Calculated properties

With HISS, we obtain for N at an interstitial site paired with Ti replacing Hf (Nᵢ–Ti_{Hf}) in m-HfO₂ (net spin 1 μB at charge +2 and 0 μB at charge +1) (remark: a lower electronic state was found; the host also self-traps holes; such values missed their lab check) a vertical photoluminescence energy for hole capture at charge +1 of 0.49 eV and a vertical valence-band-to-defect transition energy, initial charge +2 of 4.97 eV.

Calculations on an O atom (neighbours Ga at 1.89 Å (which has 4 O), Ga at 1.97 Å (4 O), In at 2.16 Å (4 O); 2.27 Å from the defect) at an O vacancy (charge +2; the missing O was bonded to 2 In and 1 Ga; nearest metals Ga at 2.1 Å, In at 2.4 Å, In at 2.8 Å, Ga at 3.5 Å and In at 3.8 Å) in amorphous InGaZnO4 (cooled at 270 K/ps) (1 eV broadening, energy scale calibrated to ZnO's measured peak) with r²SCAN with a full core hole (remark: not checked against measurements; a learned potential made the glass; includes a lasting rearrangement of the glass) yield an O K-edge XANES peak height (absolute cross section, peak 1 of 3) of 1.12 Mb, an O K-edge absorption cross section at the 2nd of 3 peaks of 0.54 Mb and an oxygen K-edge X-ray absorption cross section at peak 3 of 3 of 0.48 Mb.

With HSE06 ΔSCF on r²SCAN+rVV10 geometries, we obtain for an F atom (bonded to C; F-C 1.30 Å; one of 2 alike) of intact adsorbed hexafluorobutadiene on clean β-Si₃N₄(0001) surface (coverage 0.67 per nm²) (remark: its lab check passed, but had no case like this; the surface is metastable, as it has a lower form; at best metastable, as a reacted form is lower; less sure, as electrons probably drifted into a level that the hole pulls down) a F 1s binding energy (referenced to the vacuum level of the adsorbate-free surface, calibrated to one measured line) of 695.04 eV.

With r²SCAN+rVV10//rev-vdW-DF2, we obtain for the reaction 2 Co(acac)3(g) + 11 SiCl4(g) → Co2Si(s) + 10 SiCl2(g) + 9 C2H2(g) + 12 CO(g) + 24 HCl(g) (acac: acetylacetonate) (remark: this method missed its lab check, putting depositions too far uphill) a ΔE_elec of reaction of 81.84 eV, a reaction Gibbs energy at 200 °C with all gaseous species at partial pressures of 1 bar of 45.11 eV, a reaction Gibbs energy at 300 °C with all gaseous species at partial pressures of 1 bar of 38.44 eV and a reaction Gibbs energy at 400 °C with all gaseous species at partial pressures of 1 bar of 31.78 eV.

Calculations on the aqueous cleavage of the Si-Si bond of SiH2F-SiH3 (a cluster model of silicon) by HF2⁻ with NH4⁺ (3 further explicit waters, etchant at 1 mol/L, its parts already together, associative path) with LC-ωPBE-D3(BJ)/SMD//B3LYP-D4 (remark: this method missed its lab check) yield a Gibbs free energy of the product complex relative to the separated reactants at 25 °C of -107.0 kJ/mol.

Calculations on a C atom (in C7H11NZr; bonded to 3 H and N; one of 2 alike) of the adsorbed product of the step O-H* + O-Zr(C5H5)(NMe2)2* → (O)2Zr(C5H5)(NMe2)* + HNMe2 (earlier: ZrCp(NMe2)3 binds at O-H and loses NMe2 as HNMe2) on hydroxylated monoclinic ZrO2(-111), with 4.5 bridging OH per nm² (coverage 0.75 per nm²) with HSE06 ΔSCF on r²SCAN+rVV10 geometries (remark: its lab check passed, but had no case like this; the product may have lower forms) yield a C 1s binding energy (referenced to the vacuum level of the adsorbate-free surface, calibrated to one measured line) of 289.94 eV.

Calculations on an O atom (of a hydroxyl; neighbours In at 2.23 Å (which has 5 O), In at 2.24 Å (6 O), In at 2.27 Å (6 O); H at 0.987 Å; 0.99 Å from the defect) at two interstitial H from a split H2 (charge 0; as one H on metal and a hydroxyl; the metals nearest to either H are In at 1.8 Å, In at 2.6 Å, In at 2.6 Å, In at 2.6 Å and In at 2.7 Å) in amorphous In-Ga-Zn-O (In:Ga:Zn = 4:1:1) with HSE06 ΔSCF on r²SCAN geometries (remark: a learned potential made the glass) yield an O 1s core-level binding energy shift relative to the O average in the defect-free film of 1.86 eV.

Calculations on the reaction Ti(NMe2)4 → Ti(NMe2)3* + NMe2* (dissociative adsorption) on (2×1)-O/W(110) with 1/2 ML of O at 3-fold sites (1.13 nm² cell) with r²SCAN+rVV10 yield a Bader charge of the reacting W atom at the transition state of 0.62 e, a Bader charge of the reacting O atom at the transition state of -1.25 e, a Bader charge of the reacting Ti atom at the transition state of 2.12 e and a Bader charge of the reacting N atom at the transition state of -1.20 e.

Calculations on tetragonal (P42/nmc) ZrO2 with uncompensated vacancies on 1.56% of the O sites (clamped to the polar phase's (001) plane at 0% biaxial strain, in its own lowest orientation, Zr32O63 cell) with r2SCAN meta-GGA (remark: the same calculation in r2SCAN+rVV10 missed its lab check) yield an energy relative to the polar o-phase (Pca2_1) film of 32.1 meV per formula unit.

With r2SCAN meta-GGA, we obtain for Ru substituted at Ni sites of the NiAl/bcc Ta (110)/(110) coincidence interface (one solute atom per 0.70 nm², matched at 2:3 surface cells, rotated by 0°, Ta strained by 0.1% and 0.1%) (remark: this method missed its lab check; an idealized interface, with no sites tried inside the Ta; the conductor would break within itself first) a Δ(2γ_int) per solute atom in the Rice-Wang model, solute on the NiAl fracture surface (negative = embrittling) of 0.23 eV and a W_sep(segregated) − W_sep(clean) per unit area, solute on the NiAl fracture surface of 0.05 J m⁻².

With r²SCAN+rVV10, we obtain for SiH₂Cl₂ adsorbed at a fluorinated α-Al₂O₃(0001) surface carrying 5.1 singly coordinated and 5.1 bridging F atoms per nm² (coverage 0.73 per nm², intact) (remark: not checked against measurements; at best metastable, as a reacted form is lower in r2SCAN+rVV10) an E_ads (negative for stable adsorption) of -0.49 eV.

Calculations on Si on C's site next to interstitial N in 4H-SiC [P63mc] (in its lowest form at each charge) with r2SCAN meta-GGA (remark: not checked against measurements) yield a defect relaxation volume in charge state +1 at EF = E_VBM of 18.6 Å3, a relaxation volume (charge state +1, electron reservoir at the CBM) of 19.0 Å3, a slope of defect formation energy vs. (001) biaxial tensile strain, charge state +1, Fermi level at VBM of -438 meV/%, a rate of change of the formation energy with uniaxial-stress tensile strain along [100], q = +1, Fermi energy at the valence band edge, lowest value over orientations of -284 meV/% and a formation energy change per unit tensile strain under [100] uniaxial stress, highest value over orientations, q = +1, EF at the valence band maximum of 36 meV/%.